r²SCAN+rVV10 predicts that the reaction Al-N + CH3OH → Al-OCH3 + H-N of one molecule with one Al-N bond in amorphous AlN (at one 1.83 Å bond picked for a low product, with the attacked Al bonded to 4 N, and the leaving N to 3 Al at angles of 116° and 136° to the bond, in the product) (remark: a learned potential made the glass; other bonds change too; the molecule falls apart with no barrier) has a Bader charge of the attacked Al of 2.42 e, a Bader charge of the leaving N of -1.97 e, a Bader charge of the molecule's O of -1.47 e and a Bader charge of the transferred H of 0.31 e.